Calculated properties

Within r2SCAN+rVV10, the band of the rock of CH3 bonded to Si (mixed with the antisymmetric Si-C stretch of CH3 bonded to Si; the 2nd highest in wavenumber of 3 such; 2 modes per cell) at the reacting site before the step O-SiMe3* + InMe3 → O-InMe2* + SiMe4 (earlier: SiMe3(NMe2) binds at O-H and loses NMe2 as HNMe2) on α-cristobalite SiO2(101) with 4.9 single silanols per nm² (1.6 nm² cell) (remark: not checked against measurements) is found to have an IR intensity per cell with the field normal to the surface of 0.0 km/mol.